DFT results

compound & symmetry & functional & elastic stiffness c44 [GPa] & ν$_H$ & v$_L$ (polycrystal) [km/s] & transverse acoustic velocity v$_T$ in polycrystalline form [km/s] & Debye temperature from elastic constants [K] \\
\hline
tetragonal Nb-V-Mo compound NbV$_2$Mo & P4/mmm & PET-OMAD-S (machine-learned potential) & 22.36 & 0.412 & 5.208 & 2.010 & 277.6 \\